- chlorinated monoclinic HfO$_2$(-111) surface with 2.3 terminal and 6.9 bridging Cl atoms per nm², (cyclopentadienyl)tris(dimethylamido)hafnium adsorbed, A = 1.31 nm², P = 10 Pa: transition-state theory on HSE06-D3(BJ)//r²SCAN+rVV10 (remark: not checked against measurements; includes the strain of a crowded layer) log10 θ$_{mol}$,eq (fractional, non-reactive) at 250 °C -7.0